{"formula": "SrPtPoO6", "sg": "P312", "xc": "DFT-HSE06", "theoretical electronic band gap [eV]": 2.3}
{"formula": "potassium tantalum oxide KTaO3", "sg": "Pm-3m", "xc": "DFT-r2SCAN", "EFG Vzz (K) [×10²¹ V/m²]": 0.00, "EFG Vzz (Ta) [×10²¹ V/m²]": 0.00, "EFG Vzz (O) [×10²¹ V/m²]": 2.53, "O-site field-gradient asymmetry parameter": 0.00, "O quadrupolar coupling magnitude [MHz]": 1.56, "position of the highest-frequency peak in the oxygen NQR spectrum [MHz]": 0.469}
{"formula": "TiCo6Ga5", "sg": "Cmmm", "xc": "DFT-r2SCAN", "theoretical electronic band gap [eV]": 0.0}
{"formula": "NiPt2O2(AsO4)", "sg": "C2/c", "xc": "r2SCAN+U", "C11 [GPa]": 336, "C12 [GPa]": 77.4, "C13 [GPa]": 83.5, "C22 [GPa]": 280, "C23 [GPa]": 131, "C33 [GPa]": 297}
{"formula": "Ca2MgRh4Ga3", "sg": "P-4m2", "xc": "DFT-r2SCAN", "average QTAIM atomic volume of Ca [Å^3]": 13.8, "average QTAIM atomic volume of Mg [Å^3]": 6.2, "average QTAIM atomic volume of Rh [Å^3]": 25.1, "average QTAIM atomic volume of Ga [Å^3]": 16.4}
{"formula": "C5H9Al3FN2O12P3", "sg": "P-1", "xc": "r2SCAN+rVV10 shifted to the HSE06 gap", "refractive index n for 589 nm light polarised at 56° to the c axis": 1.51, "index of refraction at 27° to the a-axis for a wavelength of 589 nm": 1.60, "refractive index at 589 nm for light polarized at 35° to b": 1.61}
{"formula": "HfZnIn", "sg": "P63/mmc", "xc": "DFT-r2SCAN", "total DOS at the Fermi energy calculated with SOC [per eV per atom]": 0.31}
{"formula": "Y3Sc7 intermetallic", "sg": "C2/m", "xc": "DFT-r2SCAN", "C44 [GPa]": 41.0, "C55 [GPa]": 20.9, "C66 [GPa]": 36.1, "C15 [GPa]": 9.2, "C25 [GPa]": 6.1, "C35 [GPa]": -12.6}
{"formula": "chlorosodalite (Na4Al3Si3O12Cl)", "xc": "r2SCAN shifted to the HSE06 gap", "direct absorption edge (α = 10 μm⁻¹) [eV]": 7.92, "absorption coefficient at 589 nm from direct transitions [per μm]": 0.00, "limiting efficiency of a 0.5-micrometre-thick solar cell based on the direct absorption spectrum [%]": 0.0}
{"formula": "barium strontium molybdenum oxide Ba4SrMo3O12", "sg": "Immm", "xc": "r2SCAN+U", "b-axis electron effective mass [m₀]": 0.78, "electron effective mass along a [m₀]": 0.82, "effective electron mass in the c direction [m₀]": 4.4}
{"formula": "CeCuGa3", "sg": "I4mm", "xc": "DFT-r2SCAN", "cerium 5d density of states at the Fermi energy per eV per cerium atom": 0.47, "cerium 4f density of states at the Fermi energy per eV per cerium atom": 0.83, "copper 3d density of states at the Fermi energy per eV per copper atom": 0.076, "gallium 4s density of states at the Fermi energy per eV per gallium atom": 0.032, "gallium 4p density of states at the Fermi energy per eV per gallium atom": 0.19}
{"formula": "KNaGdTaO5", "sg": "P4/nmm", "xc": "DFT-r2SCAN", "me* in the ab plane [m₀]": 0.76, "effective electron mass in the c direction [m₀]": 1.6}
{"formula": "KAuH2F8", "sg": "C2/m", "xc": "DFT-r2SCAN", "average volume per atom [Å^3/atom]": 14}
{"formula": "Sr3Pd4Bi2", "sg": "C2/m", "xc": "r2SCAN+rVV10", "average partial charge on strontium by Bader partitioning [e]": 1.38, "average partial charge on palladium by Bader partitioning [e]": -0.80, "average partial charge on bismuth by Bader partitioning [e]": -0.48}
{"formula": "zinc manganese sulfide ZnMnS2", "sg": "P3m1", "xc": "DFT-r2SCAN", "bulk/shear modulus ratio": 2.73, "longitudinal sound velocity [km/s]": 5.22, "transverse speed of sound [km/s]": 2.59, "average elastic wave velocity vm [km/s]": 2.91, "Debye temperature (ΘD) [K]": 316, "minimal lattice thermal conductivity (k_min) [W/m-K]": 0.77}
{"formula": "TiAuIn intermetallic", "sg": "P6_3/mmc", "xc": "DFT-r2SCAN", "average QTAIM atomic volume of Ti [Å^3]": 12.7, "average QTAIM atomic volume of Au [Å^3]": 25.0, "average QTAIM atomic volume of In [Å^3]": 18.8}
{"formula": "Sc4Rh5In", "sg": "P4/mmm", "xc": "DFT-r2SCAN", "Sc–Rh nearest-neighbor distance [angstrom]": 2.75, "Rh–In nearest-neighbor distance [angstrom]": 2.79}
{"formula": "strontium zinc nickel fluoride SrZnNi2F8", "sg": "Cmmm", "xc": "r2SCAN+U", "hole effective mass along [100] [m₀]": 3.8, "b-axis hole effective mass [m₀]": 40}
{"formula": "PdInGa5 intermetallic", "sg": "P4/mmm", "xc": "DFT-r2SCAN", "average partial charge on palladium by Bader partitioning [e]": -0.80, "average partial charge on indium by Bader partitioning [e]": 0.23, "average partial charge on gallium by Bader partitioning [e]": 0.11}
{"formula": "BaPtSn2Ge", "sg": "I4mm", "xc": "DFT-r2SCAN", "total DOS at the Fermi energy calculated with SOC [per eV per atom]": 0.28}
{"formula": "spinel CdSc2S4", "xc": "DFT-r2SCAN", "bulk elastic modulus [GPa]": 77}
{"formula": "Cu10GaAl6", "sg": "P-31m", "xc": "DFT-r2SCAN", "formation energy [eV atom⁻¹]": -0.1}
{"formula": "Zr2VPt9 intermetallic", "sg": "P4/mmm", "xc": "DFT-r2SCAN", "V quadrupolar coupling magnitude [MHz]": 0.782, "position of the highest-frequency peak in the vanadium NQR spectrum [MHz]": 0.168}
{"formula": "lanthanum palladium germanide La3Pd5Ge", "sg": "Imma", "xc": "DFT-r2SCAN", "absorption cross section per unit volume of a small sphere in water from 400 to 700 nm [μm²/μm³]": 17, "absorption cross section per unit volume of a small sphere in water from 700 to 1350 nm [μm²/μm³]": 6.1}